Calculated properties

| Compound | Symmetry | Functional | Result |
|---|---|---|---|
| Si2SnSr2 | Cmmm | r2SCAN | Sr 4d PDOS at EF (states/eV/Sr atom) 0.25; Sn 5s PDOS at EF (states/eV/Sn atom) 0.070; Sn 5p PDOS at EF (states/eV/Sn atom) 0.34; Si 3p PDOS at EF (states/eV/Si atom) 0.23 |
| ScTiFeCo | F-43m | r2SCAN | bulk modulus K 124 GPa |
| RbNaUCl6 | P-31c | r2SCAN+U | E_f -2.17 eV atom⁻¹ |
| Mg14CuAl | P-6m2 | r2SCAN | nearest-neighbour Mg–Cu distance 3.01 angstrom; shortest Mg–Mg distance 3.03 angstrom; nearest-neighbour Mg–Al distance 3.10 angstrom |